First-principles data

[r²SCAN] orthorhombic Fe₂NiPd (#65): Voigt-Reuss-Hill Poisson ratio ν_VRH = 0.316, longitudinal wave velocity of the polycrystalline aggregate = 5.559 km/s, vt (polycrystal) = 2.883 km/s, Debye temperature (elastic) = 413.6 K
[PET-OMAD-S (machine-learned potential)] fluorite CdF2 (Fm-3m): Voigt-Reuss-Hill Poisson ratio ν_VRH = 0.377, longitudinal wave velocity of the polycrystalline aggregate = 4.748 km/s, vt (polycrystal) = 2.111 km/s, Debye temperature (elastic) = 301.2 K; vs experiment: Poisson's ratio 0.36 (fluorite, 295 K, Hill average of single-crystal constants, ultrasonic pulse), longitudinal speed of sound 4.829 km/s (fluorite, 295 K, Hill average of single-crystal constants, ultrasonic pulse), transverse speed of sound 2.274 km/s (fluorite, 295 K, Hill average of single-crystal constants, ultrasonic pulse), Debye temperature 337 K (fluorite, from elastic constants)
[DFT-LDA] B1 barium oxide: Voigt-Reuss-Hill Poisson ratio ν_VRH = 0.296, longitudinal wave velocity of the polycrystalline aggregate = 4.738 km/s, vt (polycrystal) = 2.549 km/s, Debye temperature (elastic) = 310.5 K; vs experiment: Poisson's ratio 0.297 (rock salt, 298 K, adiabatic, Hill average of single-crystal constants, ultrasonic pulse), longitudinal speed of sound 4.523 km/s (rock salt, 298 K, adiabatic, Hill average of single-crystal constants, ultrasonic pulse), transverse speed of sound 2.43 km/s (rock salt, 298 K, adiabatic, Hill average of single-crystal constants, ultrasonic pulse), Debye temperature 370 K (rock salt, calorimetric, from very high temperature heat capacity)
[GGA-PBEsol] orthorhombic ordered Si₀.₅Ge₀.₅O₂ (#20) (remark: doubtful): Voigt-Reuss-Hill Poisson ratio ν_VRH = -0.075
[GFN1-xTB (tight binding)] Si4GeSn3 (Cmm2): Voigt-Reuss-Hill Poisson ratio ν_VRH = 0.340, hardness (Vickers, empirical estimate) = 3.680 GPa, longitudinal wave velocity of the polycrystalline aggregate = 4.697 km/s, vt (polycrystal) = 2.315 km/s, Debye temperature (elastic) = 265.7 K
[GGA-PBEsol] cubic La₃InS (#221): Voigt-Reuss-Hill Poisson ratio ν_VRH = 0.286, longitudinal wave velocity of the polycrystalline aggregate = 4.024 km/s, vt (polycrystal) = 2.205 km/s, Debye temperature (elastic) = 230.4 K
[r²SCAN] rock salt zirconium carbide (#225): Voigt-Reuss-Hill Poisson ratio ν_VRH = 0.201, longitudinal wave velocity of the polycrystalline aggregate = 8.387 km/s, vt (polycrystal) = 5.131 km/s, Debye temperature (elastic) = 715.7 K; vs experiment: Poisson's ratio 0.196, longitudinal speed of sound 8.24 km/s (298 K), Debye temperature 649 K (NaCl type, calorimetric)
[GGA-PBEsol] cubic Nb₂MnRu (#225): Voigt-Reuss-Hill Poisson ratio ν_VRH = 0.374, longitudinal wave velocity of the polycrystalline aggregate = 5.932 km/s, vt (polycrystal) = 2.663 km/s, Debye temperature (elastic) = 365.0 K
[GGA-PBEsol] orthorhombic Ca₂ZnSi (#38): Voigt-Reuss-Hill Poisson ratio ν_VRH = 0.231, longitudinal wave velocity of the polycrystalline aggregate = 5.320 km/s, vt (polycrystal) = 3.148 km/s, Debye temperature (elastic) = 357.7 K
[GGA-PBEsol] orthorhombic HfVGe₂ (#44): Voigt-Reuss-Hill Poisson ratio ν_VRH = 0.404, longitudinal wave velocity of the polycrystalline aggregate = 4.296 km/s, vt (polycrystal) = 1.726 km/s, Debye temperature (elastic) = 224.6 K
[HSE] IrNi (Pm-3m): Voigt-Reuss-Hill Poisson ratio ν_VRH = 0.368
[GGA-PBEsol] NaLaAuBi (F-43m): Voigt-Reuss-Hill Poisson ratio ν_VRH = 0.332, longitudinal wave velocity of the polycrystalline aggregate = 2.939 km/s, vt (polycrystal) = 1.473 km/s, Debye temperature (elastic) = 164.9 K
[DFT-LDA] MgSc3C (Pm-3m): Voigt-Reuss-Hill Poisson ratio ν_VRH = 0.252, longitudinal wave velocity of the polycrystalline aggregate = 7.401 km/s, vt (polycrystal) = 4.264 km/s, Debye temperature (elastic) = 533.6 K
[HSE] cubic Re₆AlGe (#200): Voigt-Reuss-Hill Poisson ratio ν_VRH = 0.359, longitudinal wave velocity of the polycrystalline aggregate = 5.140 km/s, vt (polycrystal) = 2.413 km/s, Debye temperature (elastic) = 332.0 K
[HSE] cubic IrAg₇ (#225): Voigt-Reuss-Hill Poisson ratio ν_VRH = 0.360, longitudinal wave velocity of the polycrystalline aggregate = 3.716 km/s, vt (polycrystal) = 1.739 km/s, Debye temperature (elastic) = 226.7 K
[GGA-PBEsol] orthorhombic NbTiSi₂ (#38): Voigt-Reuss-Hill Poisson ratio ν_VRH = 0.265, longitudinal wave velocity of the polycrystalline aggregate = 7.476 km/s, vt (polycrystal) = 4.227 km/s, Debye temperature (elastic) = 570.1 K
[HSE03] NbCo2Cu (Fm-3m): Voigt-Reuss-Hill Poisson ratio ν_VRH = 0.336
[DFT-LDA] cubic Ta₃Pt (#223): Voigt-Reuss-Hill Poisson ratio ν_VRH = 0.320, longitudinal wave velocity of the polycrystalline aggregate = 4.598 km/s, vt (polycrystal) = 2.366 km/s, Debye temperature (elastic) = 309.6 K
[HSE] Ba4As (Pm-3m): Voigt-Reuss-Hill Poisson ratio ν_VRH = 0.250, longitudinal wave velocity of the polycrystalline aggregate = 2.882 km/s, vt (polycrystal) = 1.664 km/s, Debye temperature (elastic) = 142.8 K
[PBEsol+U+D3(BJ)-ATM] cubic Mg₆ZrO₈ (#225): Voigt-Reuss-Hill Poisson ratio ν_VRH = 0.211, longitudinal wave velocity of the polycrystalline aggregate = 8.269 km/s, vt (polycrystal) = 5.005 km/s, Debye temperature (elastic) = 756.9 K
[GGA-PBEsol] Cs2NaLuI6 (Fm-3m): Voigt-Reuss-Hill Poisson ratio ν_VRH = 0.284, longitudinal wave velocity of the polycrystalline aggregate = 2.266 km/s, vt (polycrystal) = 1.244 km/s, Debye temperature (elastic) = 117.6 K
[GGA-PBEsol] TiSi2O6 (C2) (remark: doubtful: two programs disagree under PBEsol): Voigt-Reuss-Hill Poisson ratio ν_VRH = 0.064
[HISS] cubic TaMoW₂ (#225): Voigt-Reuss-Hill Poisson ratio ν_VRH = 0.326, longitudinal wave velocity of the polycrystalline aggregate = 5.235 km/s, vt (polycrystal) = 2.660 km/s, Debye temperature (elastic) = 351.7 K
[GGA-PBEsol] cubic NaLuRuH₆ (#216): Voigt-Reuss-Hill Poisson ratio ν_VRH = 0.218, longitudinal wave velocity of the polycrystalline aggregate = 4.792 km/s, vt (polycrystal) = 2.877 km/s, Debye temperature (elastic) = 457.4 K